Computed values

We ran r2SCAN+rVV10 on an inhibitor layer of butylphosphonic acid (bound by BuPO3H2 → PC4H10O3* + ½ H2) on bare Ru(0001) surface (A = 1.57 nm², θ = 0.6 molecules nm⁻²) and found that its fraction of surface area covered by the molecules' vdW spheres is 0.25, its largest pinhole diameter is 8.4 Å and its mean height of the topmost atoms of the molecules above the surface is 5.7 Å.